Simulation summary

When an O atom (bonded to 1 Ga and 2 Zn; 3.19 Å from the defect) at an O vacancy (charge 0; the missing O was bonded to 2 In and 2 Zn; nearest metals In at 1.4 Å, Zn at 2.0 Å, Zn at 2.0 Å, Zn at 3.3 Å and Ga at 3.3 Å) in melt-quenched amorphous InGaZnO4 (quench rate 270 K/ps) is calculated with r²SCAN (remark: not checked against measurements; a learned potential made the glass; the structure isn't a minimum in HSE06; includes a lasting rearrangement of the glass; with the core hole its sign may differ), the initial-state O 1s binding-energy shift (relative to its element's mean in the defect-free film) is -0.39 eV and the initial-state O 1s binding-energy shift (relative to the same atom without the defect) is 0.11 eV.